DFT results

InScN$_2$ (P3m1, #156), P3m1 order with 12% unlike pairs / PBE0 (remark: doubtful: it includes the strain energy of another functional's geometry) / total energy with respect to the P3m1 configuration with 25% unlike-atom pairs: -10.35 meV/atom
Ga4TeSe2S (P3m1), P3m1 order with 12% unlike pairs / PET-OMAD-S+D3(BJ) (machine-learned potential) / total energy with respect to the P3m1 configuration with 25% unlike-atom pairs: 0.007 meV/atom
InGaN$_2$ (P3m1, #156), P3m1 order with 50% unlike pairs / BLYP (remark: doubtful: it includes the strain energy of another functional's geometry) / total energy with respect to the P3m1 configuration with 25% unlike-atom pairs: 0.670 meV/atom
GaAlN$_2$ (P3m1, #156), P3m1 order with 38% unlike pairs / PBE / total energy with respect to the P3m1 configuration with 25% unlike-atom pairs: 0.554 meV/atom
Cd$_2$STe (P3m1, #156), P3m1 order with 12% unlike pairs / PBEsol / total energy with respect to the P3m1 configuration with 25% unlike-atom pairs: -1.368 meV/atom